With SevenNet-0 (machine-learned potential), we obtain for TaNbWRu (P4mm, #99) a VRH shear modulus G of 33.91 GPa, a Young's modulus (Voigt–Reuss–Hill average) of 96.37 GPa, an elastic stiffness coefficient c11 of 251.6 GPa, an elastic stiffness coefficient c12 of 199.4 GPa, an elastic stiffness coefficient c13 of 191.6 GPa and an elastic stiffness coefficient c33 of 201.8 GPa.
With PET-OMAD-S (machine-learned potential), we obtain for Mo3Nb (Cmcm, #63) a VRH shear modulus G of 80.55 GPa, a Young's modulus (Voigt–Reuss–Hill average) of 216.6 GPa, a Poisson's ratio (Voigt–Reuss–Hill average) of 0.345, a polycrystalline longitudinal elastic wave velocity v_l of 5.828 km s⁻¹, an aggregate shear-wave velocity V_S of 2.837 km s⁻¹ and a Θ_D (elastic) of 378.2 K.